| formula | space group | method | energy of mixing from Cu2HgSiS2Se2 and Cu2HgSiS2Te2 in the C2 structure [meV/atom] |
|---|---|---|---|
| triclinic Cu4Hg2Si2S4TeSe3 | P1, No. 1 | PBEsol | 5.825 |
| triclinic Cu2HgSiS2TeSe | P1, No. 1 | PET-OMat-S (machine-learned potential) | 4.577 |